DFT results

Compound, Space group, System, Theory, Remark, Result
(100)-oriented monoclinic SnAu9 surface, C2/m, 4.7-Å-thick slab, HSE06, doubtful: it includes the strain energy of another functional's geometry, surface energy σ 0.9 J/m^2
trigonal Pd4Se3S5, P3m1, -, rVV10, -, atomic volume 19 Å^3/atom
LiYbPb, P-6m2, "(11-20) surface, 9.7 Å film", MACE-MPA-0 (machine-learned potential), -, surface energy σ 0.7 J/m^2
cubic Ba6Na16N, Im-3m, "neutral Na vacancy (8-fold site), pure-element reservoirs, 46-atom supercell", PET-OMat-S (machine-learned potential), -, defect formation energy 0.3 eV
trigonal BiSnAuNi, P3m1, -, r²SCAN, -, formation enthalpy -0.1 eV per atom
tetragonal InSb2O4Br, P4/mmm, "neutral Br vacancy, supercell of 32 atoms", PBEsol+D3(BJ), doubtful, total magnetic moment per cell 0.018 μ_B; maximum site-projected spin moment 0.001 μ_B
Ga4Te2SeS, -, "neutral Ga vacancy (site 7 of 8) in a sheet, supercell of 32 atoms", PBEsol+D3, doubtful, work function Φ 5.4 eV
(10-10)-oriented rhombohedral GaPd2RhSc4 surface, R-3m, 4.0-Å-thick slab, r²SCAN, -, work function Φ 3.3 eV
(110)-oriented cubic InZnScMg surface, F-43m, 16.8-Å-thick slab, HSE06, doubtful: it includes the strain energy of another functional's geometry, surface energy σ 0.9 J/m^2
β-NaFeO2-type ZnGeN2, -, "substitutional vanadium on the Ge site, substitution level 1/8", GGA-PBEsol, -, substitution energy -0.6 eV
VSnSe4, P-1, -, r²SCAN+rVV10, -, density of states N(E) averaged over approximately EF ± 0.4 eV 0.540 states/eV per atom; spin polarization around the Fermi energy 55.20 %; Hill shear modulus 16.12 GPa; Hill-averaged Young's modulus 41.97 GPa; maximum site-projected spin moment 1.504 μ_B; νH 0.302
LaY2AlC, P4/mmm, -, r²SCAN, -, unit-cell parameter a 4.934 Å; unit-cell parameter c 5.169 Å
hexagonal Sc2TeS, P63/mmc, "neutral O interstitial, pure-element reservoirs, 32-atom supercell", HSE06, doubtful: it includes the strain energy of another functional's geometry, defect formation energy -3.0 eV
monoclinic NiPd3Si3Ge, Pm, -, PET-OMat-S (machine-learned potential), -, compression modulus 140 GPa
monoclinic Ti2Ag2Sc2Se5S3, Cm, -, PET-OMAD-S (machine-learned potential), -, Hill shear modulus 18.89 GPa; Hill-averaged Young's modulus 51.94 GPa; highest Gamma-point phonon wavenumber of the calculated cell 346.0 1/cm; energy relative to the composition-weighted average of ScAgTiS4 and ScAgTiSe4 in their Imma forms 8.407 meV per atom; νH 0.375; longitudinal sound velocity vl (polycrystalline) 4.391 km/s
Ti4AlSnC2, P-6m2, "neutral Al vacancy, 32-atom cell", AM05, -, density of states N(E) averaged over approximately EF ± 0.4 eV 0.536 states/eV per atom